(10-10)-oriented Ta2NbC3 surface (#164), film thickness 8.2 Å / DFT (PBEsol) / surface energy σ 3.7 J/m2
HfSnS2Se2 (#12), two-dimensional structure, 1-layer-thick film / PBE+D3(BJ) / cleavage energy E_cl 0.4 J/m2